Calculated properties

Calculations on orthorhombic TlPSSe2 (No. 71) (fixed CsPSSe2 cell) with HSE yield a computed smallest direct gap of 2.314 eV.
With HISS, we obtain for tetragonal SnSi5 (No. 119) a computed smallest direct gap of 1.123 eV.
Calculations on monoclinic HfCaGeO5 (No. 15) with RS-DDH+SOC yield a computed smallest direct gap of 6.632 eV.
With HSE, we obtain for Zn4HgO5 (I4/m) (remark: doubtful) a computed smallest direct gap of 2.466 eV.
With HSE, we obtain for orthorhombic CaMg3O4 (No. 65) a computed smallest direct gap of 5.782 eV.
With HSE, we obtain for AlGeO3 (P-31m) a computed smallest direct gap of 5.043 eV.
Calculations on orthorhombic HfAgYS4 (No. 74) with HISS yield a computed smallest direct gap of 2.096 eV.
Calculations on rhombohedral ordered ZnSe0.5Te0.5 (No. 160) (biaxially strained by +3% in the (0001) plane) with HSE yield a computed smallest direct gap of 1.499 eV. In the lab, unstrained ZnSe0.5Te0.5 (alloy, F-43m) shows a band gap of 2.12 eV.
With OFR2, we obtain for monoclinic Zr3S3Se2Te (No. 8) (+1.5% biaxial (001) strain at constant perpendicular cell length) a computed smallest direct gap of 0.525 eV.
Calculations on cubic GaAuHf (No. 216) with GW (G0W0@r2SCAN) yield a computed smallest direct gap of 1.411 eV.
With GW (G0W0@r2SCAN), we obtain for monoclinic Au2Rb5CsBr4 (No. 12) (biaxially strained by -0.5% in the (001) plane) a computed smallest direct gap of 5.514 eV.
Calculations on rhombohedral SnZrHfS6 (No. 146) with SG4 yield a computed smallest direct gap of 0.995 eV.